1. gallium chromium telluride GaCr4Te8 (F-43m), (100) surface: r2SCAN meta-GGA (remark: on (100), nearest to Cr and Te) energy of CH4's fragments side by side in r2SCAN 1.99 eV
2. Y2Ru (Pnma), (001) surface: r2SCAN meta-GGA (remark: on (001), next to Ru and Y) energy of CH4's fragments side by side in r2SCAN -0.52 eV
3. Ac-Mg-Zn compound AcMg3Zn2 (P6/mmm), (11-20) surface: r2SCAN meta-GGA (remark: on the Ac3MgZn2 side of (11−20), C next to Ac, H to Ac and Mg) energy of CH4's fragments side by side in r2SCAN -0.51 eV
4. In5As3S3(110) surface (Pmm2): r2SCAN meta-GGA (remark: on (110), C next to In, H to S) energy of CH4's fragments side by side in r2SCAN 0.25 eV
5. ThMg2Pd5 (I4/mmm), (114) surface: r2SCAN meta-GGA (remark: on (114), C next to Th, H to Pd) energy of CH4's fragments side by side in r2SCAN 0.22 eV
6. Sc-W-Tc compound ScWTc2 (Fm-3m), (110) surface: r2SCAN meta-GGA (remark: on (110), C next to Sc, Tc and W, H to Sc and Tc) energy of CH4's fragments side by side in r2SCAN -1.07 eV
7. praseodymium rhodium germanide PrRhGe (Pnma), (101) surface: r2SCAN meta-GGA (remark: on (101), C next to Pr, H to Rh) energy of CH4's fragments side by side in r2SCAN 0.24 eV
8. Pr-Ag-Al compound PrAgAl2 (R-3m), (01-12) surface: r2SCAN meta-GGA (remark: on (01−12), nearest to Al and Pr) energy of CH4's fragments side by side in r2SCAN 0.71 eV
9. barium osmium boride BaOsB (P4/nmm), (001) surface: r2SCAN meta-GGA (remark: on (001), nearest to Ba) energy of CH4's fragments side by side in r2SCAN -0.87 eV
10. Yb-Zn compound YbZn2 (Imma), (011) surface: r2SCAN meta-GGA (remark: on (011), next to Yb and Zn) energy of CH4's fragments side by side in r2SCAN 0.45 eV
11. CsCl-type EuCd(110) surface: r2SCAN meta-GGA (remark: on (110), next to Cd and Eu) energy of CH4's fragments side by side in r2SCAN 0.17 eV
12. samarium palladium sulfide SmPd3S4 (Pm-3n), (211) surface: r2SCAN meta-GGA (remark: on (211), nearest to Pd) energy of CH4's fragments side by side in r2SCAN 0.64 eV
13. CaCu5-type YFe5(10-10) surface: r2SCAN meta-GGA (remark: on the YFe side of (10−10), next to Fe and Y) energy of CH4's fragments side by side in r2SCAN -0.91 eV
14. strontium zirconium nitride SrZr3N4 (I4/mmm), (100) surface: r2SCAN meta-GGA (remark: on (100), C next to Zr, H to N) energy of CH4's fragments side by side in r2SCAN 0.19 eV
15. chalcopyrite magnesium silicon arsenide(102) surface (I-42d): r2SCAN meta-GGA (remark: on (102), C next to Si, H to As) energy of CH4's fragments side by side in r2SCAN -0.46 eV
16. TaNi2 (I4/mmm), (110) surface: r2SCAN meta-GGA (remark: on (110), C next to Ta, H to Ni and Ta) energy of CH4's fragments side by side in r2SCAN -0.41 eV
17. Hf-Pt-Zn compound HfPtZn2 (Cmcm), (010) surface: r2SCAN meta-GGA (remark: on (010), C next to Zn, H to Hf and Pt) energy of CH4's fragments side by side in r2SCAN 0.75 eV
18. Dy2Re2Si2B (C2/m), (001) surface: r2SCAN meta-GGA (remark: on (001), nearest to Re and Si) energy of CH4's fragments side by side in r2SCAN -0.64 eV
19. Ta-Zn-Al compound TaZn2Al (P4/mmm), (111) surface: r2SCAN meta-GGA (remark: on (111), C next to Al and Ta, H to Ta) energy of CH4's fragments side by side in r2SCAN -0.28 eV
20. hafnium(IV) selenide(100) surface (Fd-3m): r2SCAN meta-GGA (remark: on (100), nearest to Hf and Se) energy of CH4's fragments side by side in r2SCAN 1.10 eV
21. Cu2CdGeTe3Se(010) surface (Cm): r2SCAN meta-GGA (remark: on (010), C next to Cd and Cu, H to Cu and Te) energy of CH4's fragments side by side in r2SCAN 1.16 eV
22. Y2Al (Pnma), (101) surface: r2SCAN meta-GGA (remark: on (101), C next to Y, H to Al and Y) energy of CH4's fragments side by side in r2SCAN -0.49 eV
23. Ca2Zn17 (R-3m), (0001) surface: r2SCAN meta-GGA (remark: on the CaZn3 side of (0001), next to Ca and Zn) energy of CH4's fragments side by side in r2SCAN 0.24 eV
24. Sr2PdIn3 (Cm), (20-1) surface: r2SCAN meta-GGA (remark: on the first side of (20−1), C next to In and Sr, H to Pd) energy of CH4's fragments side by side in r2SCAN 0.38 eV